{"formula": "Al2Zn3Te6", "sg": "R3", "xc": "r²SCAN+rVV10 and r²SCAN", "wavenumber of the most intense Raman band [cm-1]": 100, "integrated intensity of the strongest Raman line as a percentage of the total": 51, "scattering efficiency of the strongest Raman line [×10⁻⁹ per cm per sr]": 2000, "total Raman efficiency S_tot [×10⁻⁹ per cm per sr]": 4000, "isotropic average of the electronic dielectric tensor": 7.38}
{"formula": "BeZnTe2", "sg": "Pmn21", "xc": "r²SCAN+rVV10 and r²SCAN", "wavenumber of the most intense Raman band [cm-1]": 134, "integrated intensity of the strongest Raman line as a percentage of the total": 54, "scattering efficiency of the strongest Raman line [×10⁻⁹ per cm per sr]": 630, "total Raman efficiency S_tot [×10⁻⁹ per cm per sr]": 1200, "isotropic average of the electronic dielectric tensor": 7.29}
{"formula": "1T-PtS2", "xc": "r²SCAN+rVV10 and r²SCAN", "wavenumber of the most intense Raman band [cm-1]": 305, "integrated intensity of the strongest Raman line as a percentage of the total": 63, "scattering efficiency of the strongest Raman line [×10⁻⁹ per cm per sr]": 93000, "total Raman efficiency S_tot [×10⁻⁹ per cm per sr]": 150000, "isotropic average of the electronic dielectric tensor": 14.92}
{"formula": "CsCdN3O6", "sg": "R3", "xc": "r²SCAN", "wavenumber of the most intense Raman band [cm-1]": 124, "integrated intensity of the strongest Raman line as a percentage of the total": 18, "scattering efficiency of the strongest Raman line [×10⁻⁹ per cm per sr]": 120, "total Raman efficiency S_tot [×10⁻⁹ per cm per sr]": 660, "isotropic average of the electronic dielectric tensor": 2.87}
{"formula": "CdLi2SiO4", "sg": "Pmn21", "xc": "r²SCAN", "wavenumber of the most intense Raman band [cm-1]": 323, "integrated intensity of the strongest Raman line as a percentage of the total": 27, "scattering efficiency of the strongest Raman line [×10⁻⁹ per cm per sr]": 45, "total Raman efficiency S_tot [×10⁻⁹ per cm per sr]": 170, "isotropic average of the electronic dielectric tensor": 3.05}
{"formula": "MgGaAlS4", "sg": "I-4", "xc": "r²SCAN", "wavenumber of the most intense Raman band [cm-1]": 214, "integrated intensity of the strongest Raman line as a percentage of the total": 58, "scattering efficiency of the strongest Raman line [×10⁻⁹ per cm per sr]": 580, "total Raman efficiency S_tot [×10⁻⁹ per cm per sr]": 1000, "isotropic average of the electronic dielectric tensor": 4.51}
{"formula": "GaSiAsSe", "sg": "P3m1", "xc": "r²SCAN+rVV10 and r²SCAN", "wavenumber of the most intense Raman band [cm-1]": 145, "integrated intensity of the strongest Raman line as a percentage of the total": 58, "scattering efficiency of the strongest Raman line [×10⁻⁹ per cm per sr]": 4700, "total Raman efficiency S_tot [×10⁻⁹ per cm per sr]": 8200, "isotropic average of the electronic dielectric tensor": 8.16}
{"formula": "MgS", "sg": "F-43m", "experiment": "MgS (rock-salt, Fm-3m): electronic permittivity 5.11", "xc": "r²SCAN", "wavenumber of the most intense Raman band [cm-1]": 336, "integrated intensity of the strongest Raman line as a percentage of the total": 100, "scattering efficiency of the strongest Raman line [×10⁻⁹ per cm per sr]": 21, "total Raman efficiency S_tot [×10⁻⁹ per cm per sr]": 21, "isotropic average of the electronic dielectric tensor": 3.76}